First-principles data

Q: What does PBEsol give for a single Al adatom at a close-packed step of Cu(100) (remark: the same calculation in r2SCAN+rVV10 missed its lab check on metal adatoms)?
A: The adsorption energy at the step's foot, from the free atom (negative if bound) is -4.293 eV.